First-principles data

* amorphous-phase W39Si23N38, spin polarization off, neighbour list from summed covalent radii with a 0.45 Å margin: r²SCAN (remark: a learned potential made the glass) ⟨d(N–Si)⟩ 1.76 Å, mean d(Si-Si) 2.52 Å, ⟨d(N–W)⟩ 2.13 Å, ⟨d(Si–W)⟩ 2.72 Å, mean d(W-W) 3.00 Å
* amorphous Zr41Si11N48, without spin, neighbours within 0.45 Å of the summed covalent radii: r²SCAN (remark: a learned potential made the glass) ⟨d(N–Si)⟩ 1.75 Å, mean d(Si-Si) 2.48 Å, ⟨d(N–Zr)⟩ 2.23 Å, ⟨d(Si–Zr)⟩ 2.91 Å, mean d(Zr-Zr) 3.46 Å